DFT results

Formula & System & Functional & Remark & Result \\
\hline
gallium zinc oxide (amorphous, 2 Ga per 1 Zn) & O atom (bonded to 4 Ga; to 3 Ga without the defect; 3.50 Å from the defect) at an O vacancy holding one H (charge -1; as H on metal; the missing O was bonded to 3 Ga; nearest metals Ga at 1.6 Å, Ga at 1.7 Å, Ga at 2.2 Å, Zn at 3.3 Å and Ga at 3.5 Å) & DFT (r2SCAN) & such values missed their lab check; a learned potential made the glass; metals trap two of the electrons & nuclear quadrupole coupling constant C_Q of ¹⁷O 3.13 MHz; asymmetry parameter η of the electric field gradient tensor 0.40 \\
bare (0001)-oriented rhenium surface & ordered monolayer of the thiol C10H5F17S (R-SH → RS* + ½ H2, R = 1H,1H,2H,2H-perfluorodecyl), 3.81 molecules per nm², 1 per cell & rev-vdW-DF2 & this kind of calculation missed its lab check; such changes were mostly too negative & change in work function after coating (Δφ) -0.42 eV \\